Computed values

At the r2SCAN+rVV10 level, trigonal Bi4Te in P3m1 shows a mean atomic volume of 35 A^3/atom.